Simulation summary

Task: estimate the rev-vdW-DF2 result for CH3C(O)CHCHC(CC)CC adsorbed on Ru(10-11).
Answer: net Bader charge on the adsorbate -2.01 e, work function change on adsorption (one adsorbate per 1.59 nm²) -0.40 eV and highest harmonic wavenumber of the adsorbate 3086 cm-1

Q: What does rev-vdW-DF2 give for MoO2Br2 on Mo(110) with 10.7 preadsorbed O atoms per nm² (1.12 nm² cell) (remark: the layer rearranges into a higher form than its reference, and a lower one may exist; it may split as it lands; the layer has a lower arrangement that the search missed)?
A: The net Bader charge on the adsorbate is -1.41 e, the work function change on adsorption is 0.13 eV and the highest harmonic wavenumber of the adsorbate is 560 cm-1.

Task: estimate the rev-vdW-DF2 result for Rh(acac)3 on Rh(111) precovered with 5.1 × 10¹⁴ O atoms/cm² (1.57 nm² cell, acac: acetylacetonate).
Answer: net Bader charge on the adsorbate -0.42 e, work function change on adsorption -1.75 eV and highest harmonic wavenumber of the adsorbate 3113 cm-1

Q: What does r²SCAN+rVV10 give for Hf(OEt)4 adsorbed on α-cristobalite SiO2(101) with 4.9 single silanols per nm² (coverage 0.61 per nm², intact) (remark: at best metastable, as a reacted form is lower in r2SCAN+rVV10)?
A: The net Bader charge on the adsorbate is 0.06 e and the vacuum level shift on adsorption is -0.24 eV.

Task: estimate the r²SCAN+rVV10 result for tBuCOOH adsorbed on TiN(111), with a full layer of O in the places of the next N, and H on one O in three (coverage 1.08 per nm², intact) (remark: an idealized termination).
Answer: net Bader charge on the adsorbate -0.01 e and work function change on adsorption 0.06 eV